Calculated properties

We ran rev-vdW-DF2 on the reaction Ru(PhEt)* + O* → Ru* + cyclo[C(CH2CH3)CH(O)CHCHCHCH]* on Ru(10-11) (PhEt: ethylbenzene) (remark: the saddle is only one stage's, and another may be higher; DFT didn't follow the whole path) and found that its d_TS(Ru-C), breaking bond is 2.40 Å, its r(C···O) of the newly forming bond in the transition structure is 1.49 Å, its magnitude of the imaginary frequency at the transition state in the rigid-slab approximation is 29 cm⁻¹, its total net Bader charge of the adsorbed species in the TS geometry is -0.80 e and its ZPVE correction to the forward barrier height is -0.08 eV.